## hexagonal close-packed iridium(10-10) surface, 9.5 Å thick
PET-OMat-S (machine-learned potential) results
surface energy: 2.18 J/m²

## AlInCTe(11-20) surface (R3m), 7.2 Å thick
PBEsol results
ionization potential: 4.65 eV

## Mo4Ag (Fmmm), (010) surface, 6.6 Å film
PET-OMat-S (machine-learned potential) results
surface energy: 2.18 J/m²

## aluminum chloride (AlCl3) (C2/m), 2D sheet, 3-layer slab
r²SCAN+D4 results
electron affinity: 2.18 eV

## ordered In0.6Al0.4As0.8Sb0.2 (Cm), Si_Al center (next to 4 As), 1/6 substitution
PBE results
substitution energy: 1.70 eV

## CaF2-type cobalt disilicide, neutral V_Si center, 24-atom simulation cell
r2SCAN results
density of states within about 0.4 eV of the Fermi level: 0.424 states/eV per atom

## TaTiNb2C2 (P3m1)
r²SCAN+rVV10 results
density of states within about 0.4 eV of the Fermi level: 0.507 states/eV per atom

## ordered InSe0.5S0.5 (P63mc), 2D sheet, 1L
rVV10 results
remark: doubtful
ionization potential: 6.41 eV

## TiGeSi(100) surface (Fdd2), 4.9 Å thick
r2SCAN results
surface energy: 1.14 J/m²

## GaBP2 (R3m), neutral Cu_i center, +1% biaxial strain in the (0001) plane (cubic {111}), 28-atom supercell
r2SCAN results
remark: doubtful
net spin moment of the cell: 0.981 μB

## Pd3NiGeSi3 (Pm)
PET-OMat-S (machine-learned potential) results
shear modulus (Hill average): 48.75 GPa
Young's modulus (Hill average): 131.0 GPa
highest zone-centre vibration of the computed cell: 369.6 cm⁻¹
energy of mixing from Ni4GeSi3 and Pd4GeSi3 in the Pm structure: 22.28 meV/atom

## Li5Sn2 (R-3m), neutral Sn vacancy, 28-atom cell
PBE results
density of states within about 0.4 eV of the Fermi level: 0.247 states/eV per atom

## ZnPbO2 (P4/nmm)
TPSS results
theoretical widest gap near the Fermi level: 0.425 eV
theoretical gap between filled and empty levels: 0.425 eV

## PtTe (R-3m), neutral Pt-on-Te antisite, 28-atom cell, Te-rich
PBE results
remark: doubtful: it includes the strain energy of another functional's geometry
defect formation energy: 1.74 eV

## zinc telluride (ZnTe) (P6422), (11-20) slab, 7.8 Å thick
PBEsol results
ionization potential: 4.39 eV
measured: ZnTe (cubic): ionisation energy 5.76 eV (298 K, photoelectric threshold)

## Li3AgPCl (R3m), (11-20) surface, 3.5 Å film
PBEsol results
ionization potential: 3.38 eV